Calculated properties

KNa2ThF8 (I-4m2) was studied in r²SCAN, where its DOS at the Fermi level equals 0.62 per eV per atom.
Pd4Zn2GaGe (P4/mmm) was studied in r²SCAN, where its C11 equals 221 GPa, its C12 equals 97.8 GPa, its C13 equals 148 GPa, its C33 equals 175 GPa, its C44 equals 58.1 GPa and its C66 equals 11.1 GPa.
Within r²SCAN, Ac2PaSnN5 (Cmc21) is found to have a mean Bader effective charge QB of Ac of 2.04 e, a mean Bader effective charge QB of Pa of 2.49 e, a mean Bader effective charge QB of Sn of 1.88 e and a mean Bader effective charge QB of N of -1.69 e.
Ti4Ru5Zn (P4/mmm) was studied in r²SCAN, where its mean imaginary part of the interband dielectric function from 800 to 2500 nm equals 15.
Within r²SCAN, KPtNpS3 (Cmcm) is found to have a mean Bader effective charge QB of K of 0.84 e, a mean Bader effective charge QB of Pt of -0.12 e, a mean Bader effective charge QB of Np of 1.93 e and a mean Bader effective charge QB of S of -0.88 e.
Ca2PdCuSb2 (P-6m2) was studied in r²SCAN, where its width of the hyperbolic region equals 0.45 eV and its mean imaginary part of the interband dielectric function from 800 to 2500 nm equals 8.0.
FeSb3(PO4)4 (Pm) was studied in r2SCAN+U, where its absolute value of the spin moment μS at the Fe site (SOC included) equals 3.91 Bohr magnetons.
Within r²SCAN, BaCuP2 (P2/m) is found to have a plasma frequency of 2.60 eV, a vF,rms of 5.07 ×10⁵ m/s, a ρ0λ product of 37.9 ×10⁻¹⁶ Ω m², a minimum plasma energy ħω_p of 1.30 eV, a max. plasma freq. of 3.72 eV and a resistivity scaling figure of merit ρλ for the best axis of 19.2 ×10⁻¹⁶ Ω m².
AuCr3O8 (C2/m) was studied in r2SCAN+U, where its average Bader volume of Au equals 27.4 Å3, its average Bader volume of Cr equals 7.4 Å3 and its average Bader volume of O equals 15.3 Å3.
Within r²SCAN, LaPdPt4 (P-6m2) is found to have an interband imaginary permittivity ε″ at 3 eV of 14 and an interband imaginary permittivity ε″ at 5 eV of 7.8.
BaAgBi3 (Pmn21) was studied in r2SCAN+rVV10, where its n(Ba 5p) per atom summed over filled states equals 6.0, its barycentre of the filled part of the Ba 5p band referenced to the Fermi energy equals -14.06 eV, its n(Ag 4d) per atom summed over filled states equals 9.8, its barycentre of the filled part of the Ag 4d band referenced to the Fermi energy equals -4.83 eV, its n(Bi 6s) per atom summed over filled states equals 1.9 and its barycentre of the filled part of the Bi 6s band referenced to the Fermi energy equals -10.80 eV.
Within r2SCAN+rVV10, Sr4SbAs2 (I-42d) is found to have an interband imaginary permittivity ε″ at 3 eV of 10 and an interband imaginary permittivity ε″ at 5 eV of 9.0.
Ca3GdTi4O12 (Pm) was studied in r2SCAN+U, where its average Bader volume of Ca equals 11.3 Å3, its average Bader volume of Gd equals 13.9 Å3, its average Bader volume of Ti equals 6.9 Å3 and its average Bader volume of O equals 12.6 Å3.
NiPd2Ge4 (R-3m) was studied in r²SCAN, where its magnitude of e²qQ/h at the Pd site equals 65.6 MHz and its highest-frequency Pd NQR line equals 19.7 MHz.
PtTlH4 (C2/c) was studied in r²SCAN, where its n(H 1s) per atom summed over filled states equals 1.1 and its barycentre of the filled part of the H 1s band referenced to the Fermi energy equals -5.55 eV.
Within r²SCAN, Rh3PdZn4 (P4/mmm) is found to have an interband imaginary permittivity ε″ at 0.5 eV of 38, an interband imaginary permittivity ε″ at 0.75 eV of 23, an interband imaginary permittivity ε″ at 1 eV of 19, an interband imaginary permittivity ε″ at 1.25 eV of 15, an interband imaginary permittivity ε″ at 1.5 eV of 15 and an interband imaginary permittivity ε″ at 2 eV of 15.